Calculated properties

Formula & Space group & Method & Remark & Result \\
\hline
1L-InSe/1L-BiTeBr & - & HSE06 with r2SCAN's spin-orbit shift & - & calculated lower sheet's gap 1.41 eV; calculated upper sheet's gap 2.39 eV \\
NbSn$_2$ & Fddd & r2SCAN meta-GGA & - & work of adhesion to MgO(001) by r2SCAN 0.29 J/m² \\
cubic GaP(100)/orthorhombic BaCO$_3$(101) & - & r2SCAN+rVV10 with HSE06 band edges & - & valence offset (film less substrate) 3.39 eV; conduction offset (film less substrate) -0.666 eV \\
hexagonal NiAs(10-10) covered by bct In(101) & - & r2SCAN+rVV10 & - & work of separation 1.53 J/m²; shortest distance across 2.64 Å; contact potential -1.10 eV \\
tetragonal InGaAs$_2$(100) [zincblende (110)] covered by cubic BaZrO$_3$(110) & - & r2SCAN+rVV10 & - & work of separation 1.24 J/m²; shortest distance across 1.93 Å; interface dipole -1.47 eV \\
tetragonal BaTe$_3$(001) covered by fcc Cu(100) & - & r2SCAN+rVV10 & this method failed a lab check: work of separation & work of separation 1.62 J/m² \\
R-3m CaGa2As2(11-20) on Immm CsS(011), fit 2 & - & r2SCAN+rVV10 & - & work of separation 0.488 J/m²; shortest distance across 2.40 Å; interface dipole 2.36 eV \\
I41/amd Mo2N(001) on I4/mmm Ba2SnO4(001) & - & r2SCAN+rVV10 with HSE06 band edges & this method failed a lab check: a barrier's change between two metals on one substrate & electron barrier 0.384 eV; hole barrier 4.04 eV \\
trigonal Ge$_2$As$_2$Te$_5$(0001) covered by hexagonal NdGa$_2$(0001) & - & r2SCAN+rVV10 & this method failed a lab check: work of separation & work of separation 2.20 J/m² \\
cubic BN(110) covered by cubic LuPd(100) & - & r2SCAN+rVV10 & this method failed a lab check: work of separation & work of separation 2.23 J/m² \\
face-centered cubic Pb(111) contact to tetragonal PrOI(001) & - & r2SCAN+rVV10 with HSE06 band edges & this method failed a lab check: a barrier's change between two metals on one substrate; 4f levels left out & electron barrier 1.18 eV; hole barrier 3.14 eV \\
cubic ZnTe(111)B/trigonal SrMg$_2$As$_2$(0001), coincidence cell 3 & - & r2SCAN+rVV10 with HSE06 band edges & - & valence offset (film less substrate) -0.875 eV; conduction offset (film less substrate) -0.699 eV \\
P4132 Nb3Al2C(100) on Pna21 CdP2(010) & - & r2SCAN+rVV10 & - & shortest distance across 2.36 Å; interface dipole 0.448 eV \\
rhombohedral LaAlO$_3$(11-20)/cubic ZnTe(110) & - & r2SCAN+rVV10 with HSE06 band edges & - & valence offset (film less substrate) -3.03 eV; conduction offset (film less substrate) 0.176 eV \\
ferroelectric orthorhombic HfO$_2$(110) covered by rhombohedral BaTiF$_6$(01-12), coincidence cell 2 & - & r2SCAN+rVV10 & - & work of separation 1.73 J/m²; shortest distance across 1.84 Å; interface dipole 0.871 eV \\
rhombohedral RbHoO$_2$(10-14) covered by SiC(110) (F-43m) & - & r2SCAN+rVV10 & - & work of separation 1.21 J/m²; shortest distance across 1.65 Å; interface dipole 3.75 eV \\